Simulation summary

| Formula | Space group | Case | Theory | Remark | d_NN(Mg–Sb) at q = 0 [Å] |
|---|---|---|---|---|---|
| GaAlSb2 | P-4m2 | interstitial Mg, an ordered alloy | HSE06 | the guest may have taken a host atom's site | 2.67 |